When HfSiGeO6 (space group P2) is calculated with MACE-MPA-0 (machine-learned potential), the formation energy from the elements is -2.72 eV/atom. When SrPd₂As₂ (space group #139) is calculated with GGA-PBE, the formation energy from the elements is -0.77 eV/atom.